Calculated properties

At the PBEsol on rescaled r2SCAN geometries level, Bᵢ diffusion in TiAlN₂ (space group I4₁/amd, tetragonal) (path involves N kick-out, forming B_N) (remark: not checked against measurements; by separate channels that join only at a higher energy) shows a migration energy E_m within the (001) plane excluding ZPE of 1.08 eV and an activation energy for migration in the (001) plane including r2SCAN zero-point energy of 1.04 eV.